Task: estimate the DFT (PBE) result for HfTaSi8C10 (Cm).
Answer: DOS near EF (about ±0.4 eV) 0.153 states/eV per atom

Q: What does DFT (PBEsol) give for HfN3Ti2 (C2/m, #12) (-3% (001) biaxial strain)?
A: The DOS near EF (about ±0.4 eV) is 0.360 states/eV per atom, the ΔE vs. the undeformed cell is 34.22 meV/atom and the avg. in-plane stress (+ = tension) is -18.82 GPa.

Q: What does DFT (PBE) give for Pd4GeSi3 (Pmc21) (on the lattice of Ni4GeSi3)?
A: The DOS near EF (about ±0.4 eV) is 0.197 states/eV per atom.

Task: estimate the DFT (PBEsol) result for N6Sc5Y (C2/m, #12) (uniaxial [100] strain of +3%, laterally clamped).
Answer: DOS near EF (about ±0.4 eV) 0.041 states/eV per atom, ΔE vs. the undeformed cell 11.86 meV/atom and tension-positive uniaxial stress 10.24 GPa

Task: estimate the DFT (PBE) result for Mo3Se8Ta (P-6m2, #187) (remark: doubtful).
Answer: DOS near EF (about ±0.4 eV) 0.199 states/eV per atom

Q: What does DFT (PBEsol) give for B4Ce2Pt3Ru3 (P6/mmm, #191) (-0.75% [0001] uniaxial strain) (remark: doubtful)?
A: The DOS near EF (about ±0.4 eV) is 0.941 states/eV per atom, the spin polarisation in the vicinity of the Fermi level is 23.46 % and the maximum local spin moment is 0.379 Bohr magnetons.

Task: estimate the DFT (PBEsol) result for Fe12PdPt3 (I4/mmm, #139) (+2% [001] uniaxial strain).
Answer: DOS near EF (about ±0.4 eV) 1.161 states/eV per atom, spin polarisation in the vicinity of the Fermi level -34.29 %, maximum local spin moment 2.655 Bohr magnetons, ΔE vs. the undeformed cell 0.852 meV/atom and tension-positive uniaxial stress 1.179 GPa

Task: estimate the DFT (PBE) result for Mg14SiBi (Amm2) (+1.5% biaxial strain in the (001) plane).
Answer: DOS near EF (about ±0.4 eV) 0.434 states/eV per atom, ΔE vs. the undeformed cell 2.229 meV/atom and avg. in-plane stress (+ = tension) 1.065 GPa

Q: What does DFT (r2SCAN) give for MoN2O2Re (Pc, #7)?
A: The DOS near EF (about ±0.4 eV) is 0.303 states/eV per atom.

Q: What does DFT (PBE) give for NbO8RuV2 (Cm, #8) (+1.5% [001] uniaxial strain)?
A: The DOS near EF (about ±0.4 eV) is 0.330 states/eV per atom, the spin polarisation in the vicinity of the Fermi level is 49.83 % and the maximum local spin moment is 0.813 Bohr magnetons.

Task: estimate the DFT-LDA result for FePt3 (P4/mmm, #123).
Answer: DOS near EF (about ±0.4 eV) 1.029 states/eV per atom and maximum local spin moment 3.046 Bohr magnetons
As measured, FePt3 (Cu3Au type, Pm-3m) has an ordered moment of 3.3 μB (for Fe, atomically ordered, neutron diffraction).

Task: estimate the rev-vdW-DF2 result for C7HfTa4W2 (R3m, #160).
Answer: DOS near EF (about ±0.4 eV) 0.337 states/eV per atom

Q: What does DFT (PBEsol) give for WMoIrO9 (P4mm)?
A: The DOS near EF (about ±0.4 eV) is 0.320 states/eV per atom.

Q: What does DFT (PBEsol) give for Ge3Si2Zr (Cm, #8)?
A: The DOS near EF (about ±0.4 eV) is 0.336 states/eV per atom.

Q: What does DFT-LDA give for Hf4S2Se3Te3 (P3m1) (-1% uniaxial strain along [1-100])?
A: The DOS near EF (about ±0.4 eV) is 0.217 states/eV per atom.

Q: What does PBE+D3(BJ) give for Pt3S6Se2Zr (P3m1, #156) (remark: doubtful)?
A: The DOS near EF (about ±0.4 eV) is 0.151 states/eV per atom.